Computed values

| formula | symmetry | method | result |
|---|---|---|---|
| tetragonal Pb2TiRuO6 | I4/m, #87 | SevenNet-0 (machine-learned potential) | lowest zone-centre optic mode frequency (negative when imaginary) -64.44 cm^-1 |
| cubic perovskite CsCdF3 | Pm-3m | LDA | lowest zone-centre optic mode frequency (negative when imaginary) 82.93 cm^-1; ε∞ (isotropic average) 2.780 |